Q: What does BEEF-vdW give for neutral interstitial indium (In_i) in Rh3In4 intermetallic [R-3m, no. 166] (periodic cell with 28 atoms)?
A: The D(E) averaged from about 0.4 eV below to about 0.4 eV above EF is 0.377 states/eV per atom.

Task: estimate the DFT (LDA) result for Sr2Cu4GeP3 [P-4m2].
Answer: D(E) averaged from about 0.4 eV below to about 0.4 eV above EF 0.299 states/eV per atom

Task: estimate the AM05 result for Nb2AlSb3 (niobium aluminum antimonide) [P-4m2, no. 115].
Answer: D(E) averaged from about 0.4 eV below to about 0.4 eV above EF 0.299 states/eV per atom

Task: estimate the DFT-HSE06 result for a neutral magnesium antisite on the palladium site (MgPd) (site 1 of 3) in Ba2MgPd4In3 intermetallic [P-4m2, no. 115] (periodic cell with 30 atoms).
Answer: D(E) averaged from about 0.4 eV below to about 0.4 eV above EF 0.479 states/eV per atom

Q: What does HSE06+D3(BJ) give for ordered Nb2Se0.5S0.5 [Imma, no. 74]?
A: The D(E) averaged from about 0.4 eV below to about 0.4 eV above EF is 0.399 states/eV per atom and the ΔE_mix vs. P4/nmm Nb2Se and P4/nmm Nb2S is 10.81 meV/atom.

Q: What does r²SCAN+SOC give for La4Rh [I41/amd]?
A: The D(E) averaged from about 0.4 eV below to about 0.4 eV above EF is 1.153 states/eV per atom.

Task: estimate the DFT (LDA) result for phosphorus replacing antimony (PSb) in Ga4N2AsSb [P-4m2, no. 115] (1 in every 4 substituted) (remark: doubtful).
Answer: D(E) averaged from about 0.4 eV below to about 0.4 eV above EF 0.154 states/eV per atom

Task: estimate the DFT (LDA) result for FePdSb4 (iron palladium antimonide) [P2_1/c, no. 14].
Answer: D(E) averaged from about 0.4 eV below to about 0.4 eV above EF 0.663 states/eV per atom

Task: estimate the DFT-r2SCAN result for a neutral missing platinum atom (VPt) (site 2 of 3) in Co3Pt5 intermetallic [Cmmm, no. 65] (periodic cell with 32 atoms) (remark: doubtful).
Answer: D(E) averaged from about 0.4 eV below to about 0.4 eV above EF 0.816 states/eV per atom, spin polarisation near the Fermi level -46.40 % and total spin magnetic moment of the cell 33.03 Bohr magnetons

Task: estimate the DFT-PBEsol result for mercury replacing gold (HgAu) in AuAg3 intermetallic [Pnma, no. 62] (1 in every 8 substituted).
Answer: D(E) averaged from about 0.4 eV below to about 0.4 eV above EF 0.256 states/eV per atom

Q: What does HSEsol give for BaAu2AlSn intermetallic [P4/nmm, no. 129]?
A: The D(E) averaged from about 0.4 eV below to about 0.4 eV above EF is 0.395 states/eV per atom.

Task: estimate the r²SCAN+rVV10 result for a neutral missing platinum atom (VPt) in Zr2PtPdAl2 intermetallic [P-6m2, no. 187] (periodic cell with 36 atoms).
Answer: D(E) averaged from about 0.4 eV below to about 0.4 eV above EF 0.578 states/eV per atom